Calculated properties

| compound | system | method | remark | energy relative to the polar orthorhombic Pca2_1 film [meV per formula unit] |
|---|---|---|---|---|
| antipolar orthorhombic Pbca Hf0.5Zr0.5O2 | clamped to the polar phase's (001) plane at +2% biaxial strain, in its own lowest orientation, one quasi-random Hf16Zr16O64 cell | GGA-PBEsol | not checked against measurements | -20.3 |
| P42/nmc tetragonal Hf0.5Zr0.5O2 containing 6.25% titanium on the metal sites | clamped to the polar phase's (111) plane at +2% biaxial strain, in its own lowest orientation, one quasi-random Hf15Zr15Ti2O64 cell | HSE06 on r2SCAN+rVV10 geometries | the same calculation in r2SCAN+rVV10 missed its lab check; the tetragonal cell is distorted, and is tetragonal only on average | 17.4 |
| polar orthorhombic (Pca21) Hf0.5Zr0.5O2 with La on 6.25% of the cation sites and compensating vacancies on 1.56% of the O sites | clamped to the polar phase's (001) plane at 0% biaxial strain, in its own lowest orientation, one quasi-random Hf15Zr15La2O63 cell | HSE06 on r2SCAN+rVV10 geometries | not checked against measurements | 0.0 |
| Ba-doped tetragonal (P42/nmc) HfO2 with Ba on 3.12% of cation sites and compensating vacancies on 1.56% of O sites | clamped to the polar phase's (111) plane at +2% biaxial strain, in its own lowest orientation, one quasi-random Hf31BaO63 cell | r2SCAN+rVV10 | this method missed its lab check; the tetragonal cell is distorted, and is tetragonal only on average | 42.5 |